## Ca2Pd3Sb4 in I4/mmm
Eliashberg theory (on r2SCAN's linear response, with PBEsol's spin-orbit correction) results
clean-limit coherence length (r2SCAN, with any SOC correction): 190 nm
λ⟨ω²⟩ (r2SCAN, with any SOC correction): 83 meV²
α²F-weighted log-average phonon energy from r2SCAN, including any correction for SOC: 7.8 meV